{"compound": "near-interface Si vacancy, HfO2/SiO2 on (001) Si0.5Ge0.5 strained to the Si lattice", "system": "7.4 Å deep in Si0.5Ge0.5, measured from interface 1 (upper (001) face of Si0.5Ge0.5 against SiO2), 4 Si neighbours", "method": "HSE06 hybrid DFT", "remark": "one site in one model; one charge is only metastable; the defect moves or rebonds away from this site; a nearby site is lower; a lower state of another sort isn't counted; its rebonding leaves an atom further out short of a bond; not converged with the cell's size; this method missed its lab check", "energy of the -1/-2 transition level relative to the valence-band edge of Si0.5Ge0.5 [eV]": -0.57, "thermodynamic transition level (-1/-2), energy below the conduction band edge of Si0.5Ge0.5 [eV]": 1.31, "(-1/-2) charge transition level above the a-SiO2 VBM [eV]": 3.94, "depth of the (-1/-2) defect level below the conduction band edge of amorphous SiO2 [eV]": 3.54, "(-1/-2) charge transition level above the a-HfO2 VBM [eV]": 3.16, "depth of the (-1/-2) defect level below the conduction band edge of amorphous HfO2 [eV]": 2.40}